Computed values

tetragonal ThNiRhAl2 in P4/nmm by LDA -> E_f -0.8 eV atom⁻¹